Calculated properties

r2SCAN with spin-orbit coupling in second variation predicts that B2 FeCo [Pm-3m] has a r2SCAN m_orb at the site with the largest local moment of 0.045 μB.
r2SCAN with spin-orbit coupling in second variation gives Ta2Mn3Al [R-3m] a r2SCAN m_orb at the site with the largest local moment of -0.013 μB.
r2SCAN with spin-orbit coupling in second variation predicts that FePdPt [Cmmm] has a r2SCAN m_orb at the site with the largest local moment of 0.055 μB.
r2SCAN with spin-orbit coupling in second variation predicts that Y4Co19Ir [P-6m2] has a r2SCAN m_orb at the site with the largest local moment of 0.107 μB.
r2SCAN with spin-orbit coupling in second variation predicts that GdSI [Pmmn] has a r2SCAN m_orb at the site with the largest local moment of 0.017 μB.
r2SCAN with spin-orbit coupling in second variation gives Fe9Pd9Pt8 [P4/m] a r2SCAN m_orb at the site with the largest local moment of 0.057 μB.
r2SCAN with spin-orbit coupling in second variation predicts that MnOs [Pm-3m] has a r2SCAN m_orb at the site with the largest local moment of 0.086 μB.
r2SCAN with spin-orbit coupling in second variation predicts that Co3Ir4Sb [P4/mmm] has a r2SCAN m_orb at the site with the largest local moment of 0.052 μB.
r2SCAN with spin-orbit coupling in second variation predicts that Fe4CoPd6Pt7 [Amm2] has a r2SCAN m_orb at the site with the largest local moment of 0.059 μB.
r2SCAN with spin-orbit coupling in second variation predicts that ThMnCoSn2 [P4/nmm] has a r2SCAN m_orb at the site with the largest local moment of 0.003 μB.
r2SCAN with spin-orbit coupling in second variation predicts that MgMn3Te6 [P-31c] has a r2SCAN m_orb at the site with the largest local moment of 0.035 μB.